Computed values

Task: estimate the PET-MAD-S 1.6+D3(BJ) (machine-learned potential) result for WSSe in P-6m2.
Answer: lowest zone-center optical phonon frequency (negative if imaginary) 10.65 1/cm

Q: What does DFT-PBEsol give for Hf3Zr in Pmm2 (+1.2% biaxial strain in the (010) plane)?
A: The lowest zone-center optical phonon frequency (negative if imaginary) is 62.18 1/cm.

Task: estimate the MACE-MPA-0 (machine-learned potential) result for ZrTa2Si3 in P-3m1.
Answer: lowest zone-center optical phonon frequency (negative if imaginary) 101.9 1/cm

Q: What does DFT-PBE give for Nb3VC2 in P3m1 (remark: doubtful: the k-mesh, or the interpolation on it, may be too coarse)?
A: The lowest zone-center optical phonon frequency (negative if imaginary) is 59.50 1/cm.

Task: estimate the PET-OMAD-S (machine-learned potential) result for the vanadium tungsten molybdenum silicide V2WMoSi8 in Cmm2.
Answer: lowest zone-center optical phonon frequency (negative if imaginary) 132.8 1/cm

Q: What does DFT-r2SCAN give for fluorite-type CoSi2 in Fm-3m (+1.6% biaxial strain in the (001) plane, other dimensions held)?
A: The lowest zone-center optical phonon frequency (negative if imaginary) is 312.4 1/cm.

Q: What does SevenNet-0 (machine-learned potential) give for full-Heusler AlFe2V?
A: The lowest zone-center optical phonon frequency (negative if imaginary) is 124.0 1/cm.

Task: estimate the PET-OMat-S (machine-learned potential) result for SnCo3W3GeSi2 in Pm.
Answer: lowest zone-center optical phonon frequency (negative if imaginary) 74.47 1/cm

Task: estimate the WC result for the Ti-Li compound TiLi3 in Pm-3m.
Answer: lowest zone-center optical phonon frequency (negative if imaginary) 187.2 1/cm

Q: What does rigid-ion Morse (force field) give for rutile SnO2 in P42/mnm (-3% biaxial strain in the (001) plane)?
A: The lowest zone-center optical phonon frequency (negative if imaginary) is 134.7 1/cm.

Task: estimate the DFT-PBE result for the copper scandium aluminum oxide Cu2ScAlO4 in C2/m.
Answer: lowest zone-center optical phonon frequency (negative if imaginary) 92.32 1/cm

Task: estimate the rigid-ion Morse (force field) result for cubic TiBaO3 in Pm-3m (+2% biaxial strain in (001), no Poisson relaxation).
Answer: lowest zone-center optical phonon frequency (negative if imaginary) 179.5 1/cm

Q: What does DFT-PBEsol give for a 2D sheet of P (uniaxial ε = +0.8% along the shortest lattice translation)?
A: The lowest zone-center optical phonon frequency (negative if imaginary) is 108.5 1/cm.

Task: estimate the DFT-PBEsol result for the indium gallium aluminum phosphide InGa4AlP6 in R3.
Answer: lowest zone-center optical phonon frequency (negative if imaginary) 68.54 1/cm

Task: estimate the MACE-MPA-0 (machine-learned potential) result for the lead titanium tin oxide Pb2TiSnO6 in Pmm2.
Answer: lowest zone-center optical phonon frequency (negative if imaginary) -40.93 1/cm

Q: What does rev-vdW-DF2 give for B2Te3 in R-3c?
A: The lowest zone-center optical phonon frequency (negative if imaginary) is 27.01 1/cm.